Calculated properties

[r²SCAN + spin-orbit coupling] GaIrNi₂ (space group F-43m, #216): magnetization due to electron spin = 0.33 T